compound & symmetry & case & method & remark & defect formation energy of dissolved Co, chemical potentials fixed by bulk Co and bulk Ni [eV] \\
\hline
NiSi2 & Fm-3m & Co on Ni's site & PBEsol on r²SCAN geometries & not checked against measurements & -0.72 \\